First-principles data

compound & space group & case & theory & remark & harmonic mean of the directional hole effective masses [m_e] \\
\hline
cubic LaAlO$_{3}$ & Pm$\bar{3}$m, No. 221 & - & LAK & doubtful & 0.928 \\
cotunnite-type CaH2 & Pnma & -0.8% biaxial strain in the (010) plane & PBE+D3(BJ) & doubtful & 1.912 \\
LiSrZrNbO$_{6}$ & F$\bar{4}$3m, No. 216 & - & DFT-r2SCAN & doubtful & 1.485 \\
Ba$_{2}$SrZrTi$_{2}$O$_{9}$ & Cmmm, No. 65 & - & vdW-DF & doubtful & 1.321 \\
Mg$_{4}$Zn$_{3}$O$_{7}$ & R$\bar{3}$m, No. 166 & - & DFT-PBEsol & - & 1.111 \\
HfZr$_{2}$SiO$_{8}$ & Pm, No. 6 & - & DFT-PBEsol & - & 2.064 \\
ordered SnS$_{1.5}$Se$_{0.5}$ & P3m1, No. 156 & - & PBE+D3(BJ) & - & 0.579 \\
HfWO$_{5}$ & I4mm, No. 107 & using the TiWO$_{5}$ cell parameters & DFT-PBE & doubtful & 1.545 \\